Q: What does HSEsol give for tetragonal Co<sub>3</sub>Si(101) surface [I4/mcm] (film 8.0 angstroms in thickness)?
A: The magnetic moment per atom is 1.25 μB/atom.

Q: What does DFT-PBEsol give for orthorhombic NbMo<sub>2</sub>Pt(110) surface [Ama2] (film 8.2 angstroms in thickness)?
A: The mean density of states in a window of roughly ±0.2 eV centred on E<sub>F</sub> is 0.967 states/eV per atom.

Task: estimate the BEEF-vdW result for orthorhombic Hf<sub>3</sub>Rh<sub>2</sub>CuGaAl<sub>2</sub>(010) surface [Amm2] (film 18.5 angstroms in thickness).
Answer: calculated band gap E<sub>g</sub> 0.00 eV

Task: estimate the DFT (r2SCAN) result for a neutral Y<sub>Pt</sub> center (4-fold site) in tetragonal Y<sub>2</sub>CrPt<sub>3</sub>Si<sub>4</sub> [P-4m2] (pure-element reservoirs, 30-atom supercell).
Answer: defect formation enthalpy ΔH<sub>f</sub> 3.51 eV